Computed values

With DFT (PBE), we obtain for ordered SnTe0.75Se0.25 in Pm-3m a mass density of 6.140 g/cm^3, a mean nearest-neighbor separation of 3.164 Å, a unit-cell parameter a of 6.327 Å, an average distance from Te to its 6 nearest neighbors of 3.164 Å and an average distance from Se to its 6 nearest neighbors of 3.164 Å. Calculations on Al3In3P4As2 in Cm with DFT (PBEsol) yield a mass density of 4.106 g/cm^3, a mean nearest-neighbor separation of 2.433 Å, a unit-cell parameter a of 15.05 Å, a cell length b of 4.043 Å, a c of 9.650 Å and a ∠(a, c) of the conventional cell of 105.6 °.